Computed values

Calculations on a (110) film of Sr4Ca3 (about 10 Å thick ({110} on the underlying cubic axes), with Sc for the outermost Ca) with r2SCAN meta-GGA yield an E_vac − EF of 2.59 eV. With DFT (PBEsol), we obtain for Ba3Ga4Si2(110) (C2/m) (12.1-Å-thick slab) a specific surface energy of 0.88 J m-2.